the reaction Ni(acac)* → Ni(CH3C(O)CHC(CH2)O)* + H* on Al-terminated Ni2Al3(10-11), acac: acetylacetonate
functional: harmonic transition-state theory on rev-vdW-DF2
remark: this method missed its lab check on barriers; the barrier may be too low, as DFT didn't follow the whole path
log10 of the forward rate constant in s⁻¹ at 200 °C: 10.1
log10 of the forward rate constant in s⁻¹ at 300 °C: 10.5
log10 of the forward rate constant in s⁻¹ at 400 °C: 10.8
log10 of the backward rate constant in site⁻¹ s⁻¹ at 300 °C and unit coverages: 10.2

the reaction Zr(N(CH3)2)(Cp)* → Zr(Cp)* + N(CH3)2* on Al-terminated D023-ZrAl3(110)
functional: harmonic transition-state theory on rev-vdW-DF2
remark: this method missed its lab check on barriers; the barrier may be too low, as DFT didn't follow the whole path
log10 of the forward rate constant in s⁻¹ at 200 °C: 2.5
log10 of the forward rate constant in s⁻¹ at 300 °C: 4.4
log10 of the forward rate constant in s⁻¹ at 400 °C: 5.7
log10 of the backward rate constant in site⁻¹ s⁻¹ at 300 °C and unit coverages: 1.1

reaction Ru(cymene)(chd)* → Ru(chd)* + cymene* on Ru(0001) precovered with 3.8 NH per nm², 1.59 nm² cell, chd: 1,3-cyclohexadiene, cymene: p-cymene
functional: harmonic transition-state theory on r²SCAN+rVV10//rev-vdW-DF2
remark: the same calculation in rev-vdW-DF2 missed its lab check on clean surfaces' barriers; DFT didn't follow the whole path; the saddle is mainly another motion than the bond's breaking; may be too fast, as any rise to the separated fragments isn't counted
log10 of the forward rate constant in s⁻¹ at 200 °C: 4.4
log10 of the forward rate constant in s⁻¹ at 300 °C: 5.8
log10 of the forward rate constant in s⁻¹ at 400 °C: 6.8

SiCl4* → SiCl3* + Cl* on F-precovered, Si-terminated NbSi2(10-12) (16.3 F/nm²), slab cell with a surface area of 1.53 nm²
functional: harmonic transition-state theory on RPBE//rev-vdW-DF2
remark: the surface itself rearranges; the layer rearranges into a lower form than its reference; the layer has a lower arrangement that the search missed; the barrier may be too high, as the path starts above the reactants' lowest state; counts from the reactant's rearranged layer; the top may be too high, as its layer is in a higher form than the reactant's; may include a further rebuilding of the surface; may be too fast, as any rise to the separated fragments isn't counted; the reactant is unbound in this method, so this means little
log10 of the forward rate constant in s⁻¹ at 200 °C: -36.8
log10 of the forward rate constant in s⁻¹ at 300 °C: -28.4
log10 of the forward rate constant in s⁻¹ at 400 °C: -22.5

Ir(CH2CHCH2)(CO)3* → Ir(CO)3* + CH2CHCH2* on NH-precovered Ir(211) (7.7 NH/nm²), slab cell with a surface area of 1.82 nm²
functional: harmonic transition-state theory on r²SCAN+rVV10//rev-vdW-DF2
remark: the same calculation in rev-vdW-DF2 missed its lab check on clean surfaces' barriers; an adsorbed state may be short-lived; it may split as it lands; the barrier may be far too high, as the path may not begin at the reactant's lowest pose; may be too fast, as any rise to the separated fragments isn't counted
log10 of the forward rate constant in s⁻¹ at 200 °C: 1.7
log10 of the forward rate constant in s⁻¹ at 300 °C: 3.6
log10 of the forward rate constant in s⁻¹ at 400 °C: 4.9

reaction Rh(acac)(cod)* → Rh(cod)* + acac* on Rh(111) precovered with 10.2 Si per nm², 1.57 nm² cell, acac: acetylacetonate, cod: 1,5-cyclooctadiene
functional: harmonic transition-state theory on RPBE//rev-vdW-DF2
remark: a bond is so stretched that an adsorbate may be little more than its pieces; an adsorbed state may be short-lived; only an estimate, as no saddle converged; may be too fast, as any rise to the separated fragments isn't counted
log10 of the forward rate constant in s⁻¹ at 200 °C: 10.0
log10 of the forward rate constant in s⁻¹ at 300 °C: 10.4
log10 of the forward rate constant in s⁻¹ at 400 °C: 10.8

SiH2I2(ads) → SiH2I(ads) + I(ads) on tetragonal WSi2(112) (Si termination, I precoverage 5.6 nm⁻²), slab cell with a surface area of 1.24 nm²
functional: harmonic transition-state theory on rev-vdW-DF2
remark: this method missed its lab check on clean surfaces' barriers; the surface itself rearranges; the layer has a lower arrangement that the search missed; the layer rearranges into a higher form than its reference, and a lower one may exist; may include a further rebuilding of the surface
log10 of the forward rate constant in s⁻¹ at 200 °C: -5.4
log10 of the forward rate constant in s⁻¹ at 300 °C: -2.3
log10 of the forward rate constant in s⁻¹ at 400 °C: -0.1

the reaction SiH2I2* → SiH2I* + I* on Si-terminated C54-TiSi2(111) precovered with 3.9 (Cp) per nm², 1.82 nm² cell
functional: harmonic transition-state theory on rev-vdW-DF2
remark: this method missed its lab check on clean surfaces' barriers; an adsorbed state may be short-lived; it may split as it lands; the layer has a lower arrangement that the search missed; the barrier may be far too high, as the top wasn't joined to the reactant; no saddle, as the path falls straight to the products
log10 of the forward rate constant in s⁻¹ at 200 °C: 3.9
log10 of the forward rate constant in s⁻¹ at 300 °C: 5.2
log10 of the forward rate constant in s⁻¹ at 400 °C: 6.1

Cp abstraction from adsorbed AlH2Cp, giving adsorbed AlH2 and adsorbed Cp, on Al/Co-terminated CoAl(110)
functional: harmonic transition-state theory on RPBE//rev-vdW-DF2
remark: an adsorbate's ring lies on the surface, and has nearly left its metal; the program warned about an electronic state
log10 of the forward rate constant in s⁻¹ at 200 °C: 8.4
log10 of the forward rate constant in s⁻¹ at 300 °C: 9.3
log10 of the forward rate constant in s⁻¹ at 400 °C: 9.9

reaction Cu(hfac)2* + H* → Cu(hfac)* + Hhfac* on Al/Cu-terminated θ-CuAl2(101), Hhfac: hexafluoroacetylacetone (enol), hfac: hexafluoroacetylacetonate
functional: harmonic transition-state theory on r²SCAN+rVV10//rev-vdW-DF2
remark: the same calculation in rev-vdW-DF2 missed its lab check on barriers; a bond is so stretched that an adsorbate may be little more than its pieces; the barrier may be far too high, as the path may not begin at the reactant's lowest pose; only an estimate, as no saddle converged
common logarithm of the rate constant of the forward reaction in s⁻¹ per site, at 200 °C and unit coverages: -2.8
common logarithm of the rate constant of the forward reaction in s⁻¹ per site, at 300 °C and unit coverages: 0.1
common logarithm of the rate constant of the forward reaction in s⁻¹ per site, at 400 °C and unit coverages: 2.1

the reaction HfBr* + H* → Hf* + HBr* on Si-terminated HfSi(210) (axes b < c < a)
functional: harmonic transition-state theory on RPBE//rev-vdW-DF2
remark: no saddle, and the path may rise further
common logarithm of the rate constant of the forward reaction in s⁻¹ per site, at 200 °C and unit coverages: -11.8
common logarithm of the rate constant of the forward reaction in s⁻¹ per site, at 300 °C and unit coverages: -7.3
common logarithm of the rate constant of the forward reaction in s⁻¹ per site, at 400 °C and unit coverages: -4.0
log10 of the backward rate constant in site⁻¹ s⁻¹ at 300 °C and unit coverages: 12.7

H elimination from Mo((CH3)3CN)2Cl2* to Mo(CH3C(CH2)(CH3)N)((CH3)3CN)Cl2* + H* on the Cl-covered (6.8 per nm²) (110) face of molybdenum, slab cell with a surface area of 1.75 nm²
functional: harmonic transition-state theory on RPBE//rev-vdW-DF2
remark: a ligand has nearly left the adsorbed molecule; may be too fast, as any rise to the separated fragments isn't counted; the reactant is unbound in this method, so this means little
log10 of the forward rate constant in s⁻¹ at 200 °C: -4.6
log10 of the forward rate constant in s⁻¹ at 300 °C: -1.7
log10 of the forward rate constant in s⁻¹ at 400 °C: 0.4

reaction Ni(CH2CHCH2)(Cp)* → Ni(CH2CHCH)(Cp)* + H* on Ni/Si-terminated NiSi(111) precovered with 1.7 CH2CHCH2 per nm², slab cell with a surface area of 1.16 nm²
functional: harmonic transition-state theory on RPBE//rev-vdW-DF2
remark: may be too fast, as any rise to the separated fragments isn't counted
log10 of the forward rate constant in s⁻¹ at 200 °C: 2.1
log10 of the forward rate constant in s⁻¹ at 300 °C: 4.0
log10 of the forward rate constant in s⁻¹ at 400 °C: 5.4
log₁₀ of the reaction probability per gas-surface collision at 300 °C, without blocking by the layer: -11.8

decomposition of chemisorbed or physisorbed CH2CCHC to surface-bound CH2CCC and H on Co/Si-terminated CoSi2(110)
functional: harmonic transition-state theory on r²SCAN+rVV10//rev-vdW-DF2
remark: the same calculation in rev-vdW-DF2 missed its lab check on barriers
log10 of the forward rate constant in s⁻¹ at 200 °C: 4.1
log10 of the forward rate constant in s⁻¹ at 300 °C: 5.7
log10 of the forward rate constant in s⁻¹ at 400 °C: 6.9
log10 of the backward rate constant in site⁻¹ s⁻¹ at 300 °C and unit coverages: 7.8

Hf(NH)F3* → HfF3* + NH* on Hf/N-terminated HfN(100)
functional: harmonic transition-state theory on optB88-vdW//rev-vdW-DF2
remark: the same calculation in rev-vdW-DF2 missed its lab check on barriers
log10 of the forward rate constant in s⁻¹ at 200 °C: -10.5
log10 of the forward rate constant in s⁻¹ at 300 °C: -6.2
log10 of the forward rate constant in s⁻¹ at 400 °C: -3.2
log10 of the backward rate constant in site⁻¹ s⁻¹ at 300 °C and unit coverages: 8.3

Al(CH3)2I* → Al(CH3)I* + CH3* on the Al/Cu-terminated η2-CuAl(001) surface, indexed with b < c < a
functional: harmonic transition-state theory on r²SCAN+rVV10//rev-vdW-DF2
remark: the same calculation in rev-vdW-DF2 missed its lab check on barriers
log10 of the forward rate constant in s⁻¹ at 200 °C: 10.1
log10 of the forward rate constant in s⁻¹ at 300 °C: 10.6
log10 of the forward rate constant in s⁻¹ at 400 °C: 11.0
log10 of the backward rate constant in site⁻¹ s⁻¹ at 300 °C and unit coverages: 10.2
log10 of the reactive sticking probability at 300 °C: 0.0

reaction Ru(acac)2(CO)2* → Ru(acac)2(CO)* + CO* on Al-terminated RuAl(100) precovered with 22.3 Ru per nm², 1.61 nm² cell, acac: acetylacetonate
functional: harmonic transition-state theory on rev-vdW-DF2
remark: this method missed its lab check on clean surfaces' barriers; the program warned about an electronic state; the search may have missed a lower arrangement of the layer; may be too fast, as any rise to the separated fragments isn't counted
log10 of the forward rate constant in s⁻¹ at 200 °C: 1.3
log10 of the forward rate constant in s⁻¹ at 300 °C: 3.5
log10 of the forward rate constant in s⁻¹ at 400 °C: 5.1
log10 of the reactive sticking probability at 300 °C: 0.0

dissociation of adsorbed SiClF2 into adsorbed SiF2 and adsorbed Cl on the Si-terminated (021) surface of ZrSi2 (c < a < b setting)
functional: harmonic transition-state theory on rev-vdW-DF2
remark: this method missed its lab check on barriers
log10 of the forward rate constant in s⁻¹ at 200 °C: 6.8
log10 of the forward rate constant in s⁻¹ at 300 °C: 7.7
log10 of the forward rate constant in s⁻¹ at 400 °C: 8.4
log10 of the backward rate constant in site⁻¹ s⁻¹ at 300 °C and unit coverages: 2.8

N-loss step CH3N* → CH3* + N* on the ScSi(010) slab (Sc/Si-terminated, bulk cell edges c < a < b)
functional: harmonic transition-state theory on rev-vdW-DF2
remark: this method missed its lab check on barriers
log10 of the forward rate constant in s⁻¹ at 200 °C: -1.3
log10 of the forward rate constant in s⁻¹ at 300 °C: 1.4
log10 of the forward rate constant in s⁻¹ at 400 °C: 3.2
log10 of the backward rate constant in site⁻¹ s⁻¹ at 300 °C and unit coverages: -4.1

reaction TaH2(NH3)Cp2* → TaH2Cp2* + NH3* on N-terminated ε-TaN(10-11)
functional: harmonic transition-state theory on r²SCAN+rVV10//rev-vdW-DF2
remark: the same calculation in rev-vdW-DF2 missed its lab check on barriers; an adsorbate's ring lies on the surface, and has nearly left its metal
log10 of the forward rate constant in s⁻¹ at 200 °C: 7.6
log10 of the forward rate constant in s⁻¹ at 300 °C: 8.9
log10 of the forward rate constant in s⁻¹ at 400 °C: 9.9
log10 of the backward rate constant in site⁻¹ s⁻¹ at 300 °C and unit coverages: -5.5

reaction Al(CH3)2Cl* → Al(CH3)2* + Cl* on Al-terminated Al3Ti(110) precovered with 10.0 Cl per nm², slab cell with a surface area of 1.4 nm²
functional: harmonic transition-state theory on optB88-vdW//rev-vdW-DF2
remark: the same calculation in rev-vdW-DF2 missed its lab check on clean surfaces' barriers; the surface itself rearranges; the layer rearranges into a lower form than its reference; an adsorbed state may be short-lived; counts from the reactant's rearranged layer; may include a further rebuilding of the surface; may be too fast, as any rise to the separated fragments isn't counted; the reactant is unbound in this method, so this means little
log10 of the forward rate constant in s⁻¹ at 200 °C: 11.9
log10 of the forward rate constant in s⁻¹ at 300 °C: 12.0
log10 of the forward rate constant in s⁻¹ at 400 °C: 12.1

the reaction CCHCH2CHCCHCO* → CHCCHCH2CHC* + CO* on Pt(111)
functional: harmonic transition-state theory on optB88-vdW//rev-vdW-DF2
remark: the same calculation in rev-vdW-DF2 missed its lab check on barriers
log10 of the forward rate constant in s⁻¹ at 200 °C: 2.8
log10 of the forward rate constant in s⁻¹ at 300 °C: 4.8
log10 of the forward rate constant in s⁻¹ at 400 °C: 6.2
log10 of the backward rate constant in site⁻¹ s⁻¹ at 300 °C and unit coverages: 1.6

the reaction Co(iPr-amd)2* → Co(CH3CH(CH2)NC(CH3)NCH(CH3)CH3)(iPr-amd)* + H* on Co/Si-terminated CoSi(100) precovered with 10.2 H per nm², 1.56 nm² cell, iPr-amd: N,N'-diisopropylacetamidinate
functional: harmonic transition-state theory on r²SCAN+rVV10//rev-vdW-DF2
remark: the same calculation in rev-vdW-DF2 missed its lab check on clean surfaces' barriers; the energy of spin polarization is rev-vdW-DF2's; close to its periodic image, so may depend on the cell's size; the slab's lower magnetic state isn't used; may be too fast, as any rise to the separated fragments isn't counted; may be bound too weakly, as this method favours another spin
log10 of the forward rate constant in s⁻¹ at 200 °C: 6.0
log10 of the forward rate constant in s⁻¹ at 300 °C: 7.2
log10 of the forward rate constant in s⁻¹ at 400 °C: 7.9

reaction Al(N(CH3)2)3* → Al(N(CH3)2)2* + N(CH3)2* on Al/Ni-terminated NiAl(110) precovered with 3.0 (EtCp) per nm², slab cell with a surface area of 1.64 nm²
functional: harmonic transition-state theory on rev-vdW-DF2
remark: this method missed its lab check on clean surfaces' barriers; it may split as it lands; the layer rearranges into a higher form than its reference, and a lower one may exist; may be too fast, as any rise to the separated fragments isn't counted
log10 of the forward rate constant in s⁻¹ at 200 °C: -13.3
log10 of the forward rate constant in s⁻¹ at 300 °C: -9.4
log10 of the forward rate constant in s⁻¹ at 400 °C: -6.7